Computed values

Crystal  Case  Theory  Remark  Result
otherwise hydrogen-terminated Ge(110) surface  band of the Ge-H stretch of GeH bonded to three Ge (2 modes per cell) at the reacting site after the step SiH4(g) → SiH3* + H* (at two bonded surface atoms (bare Ge and bare Ge)), 1.4 nm² per periodic cell  PBEsol  the product may have lower forms  intensity-weighted average harmonic wavenumber 1981 cm-1
amorphous In-Ga-Zn-O (In:Ga:Zn = 3:1:2)  O atom (of a hydroxyl; neighbours In at 2.11 Å (which has 5 O), In at 2.14 Å (6 O); H at 0.988 Å; 0.99 Å from the defect) at interstitial H (charge +1; as a hydroxyl; nearest metals In at 2.4 Å, In at 2.6 Å, In at 2.8 Å, In at 2.9 Å and In at 3.4 Å)  LAK with a full core hole on r²SCAN geometries  such values missed their lab check; a learned potential made the glass  oxygen K-edge absorption threshold shift ΔE relative to the same atom in the absence of the defect 1.81 eV; change in oxygen K-edge X-ray absorption centroid energy from that of the same atom without the defect 1.18 eV
acetylacetone (enol) adsorbed on amorphous SiO2 with 4.1 Si-CH3 per nm²  coverage 0.69 per nm², intact  r²SCAN+rVV10  not checked against measurements; one small patch, and a learned potential made the glass; at best metastable, as a reacted form is lower in r2SCAN+rVV10  E_ads (negative for stable adsorption) -0.69 eV
reaction ScCp2Cl* → ScCpCl* + (Cp)* on Al/Sc-terminated Al3Sc(111)  -  optB88-vdW//rev-vdW-DF2  the same calculation in rev-vdW-DF2 missed its lab check; DFT didn't follow the whole path  forward barrier Ea,fwd, referenced to the adsorbed reactant 0.25 eV; ETS relative to the gas-phase reactant -1.26 eV
out-diffusion of oxygen at the C54-TiSi2(111) surface with Si termination  axes a < b < c, the most weakly bound atom of an adsorbed layer of 4.4 O atoms/nm² (3 per cell), with the others left on the surface, from its most stable site up to 2.15 Å deep to that on the surface  BEEF-vdW on rescaled rev-vdW-DF2 geometries  not checked against measurements; the clean surface is partly reconstructed; metastable, as a structure with a displaced host atom lies lower  overall activation barrier Ea (not ZPE-corrected) 0.13 eV
adsorbed cyclic CCCH2CHCHCHCHCH2 on the IrAl(110) surface exposing both Al and Ir  -  r²SCAN+rVV10//rev-vdW-DF2  the same calculation in rev-vdW-DF2 missed its lab check  E_f (vs. CH4(g), H2(g)) 8.16 eV
intermediate of the gas-phase reaction Al(CH3)3 + Si(OH)3(Si(OH)3) → Al(Si(OH)3)(CH3)2 + Si(OH)3(CH3)  singlet, whose only reacting bonds are the old Si-Si and the new Si-C; second reactant: a molecular model of an oxygen vacancy, which is an Si-Si bond; surface modeled: silica  ωB97M-V//ωB97X-D3(BJ)  not checked against measurements  ΔH(298 K) relative to separated reactants -91.3 kJ mol⁻¹
the reaction cyclo[CCHCHCHCHCH]* + O* → cyclo[CCCHCHCHCH]* + OH* on Ru(10-15)  -  RPBE//rev-vdW-DF2  not checked against measurements  reaction energy with each species adsorbed separately 0.37 eV
Ir(cyclo[CCH2CH2CHCHCH2CH2CH])(MeCp) adsorbed on Ir(211)  -  optB88-vdW//rev-vdW-DF2  the same calculation in rev-vdW-DF2 missed its lab check; some starts fell apart, so it may be short-lived  E_form (ref. Ir(s), CH4(g), H2(g)) 9.93 eV
a-Ga-Zn-O (cation ratio Ga:Zn = 1:1)  O atom (bonded to 2 Ga and 1 Zn; 3.25 Å from the defect) at interstitial H (charge -1; as a hydroxyl; nearest metals Zn at 2.5 Å, Ga at 2.6 Å, Zn at 2.6 Å, Zn at 2.6 Å and Zn at 2.6 Å)  LAK on r²SCAN geometries  such values missed their lab check; a learned potential made the glass; it may ionize in a larger cell; metals trap two of the electrons, and in HSE06 such forms are almost never as stable as charge +1; includes a lasting rearrangement of the glass  ¹⁷O NMR quadrupolar coupling parameter C_Q 4.14 MHz
decomposition of adsorbed Ti(NH)I to adsorbed TiI and adsorbed NH on N/Ti-terminated TiN(100)  -  r²SCAN+rVV10//rev-vdW-DF2  the same calculation in rev-vdW-DF2 missed its lab check  forward barrier Ea,fwd, referenced to the adsorbed reactant 2.60 eV
alpha-alumina  C at the Al position, charge +2, spin 1/2, about C1 symmetry, nucleus: O with 3 Al at 1.86 to 2.02 Å, with the most spin  HSE06  -  a_iso(¹⁷O) -51.5 MHz; ¹⁷O dipolar hyperfine coupling T (A∥ = a_iso + 2T) -119 MHz; ¹⁷O quadrupolar coupling constant CQ -12.4 MHz; η 0.24; ∫(ρ↑ − ρ↓) dV over the atom's Voronoi cell 0.764 electrons; spin-up minus spin-down s occupation in the atom's PAW sphere 0.012 electrons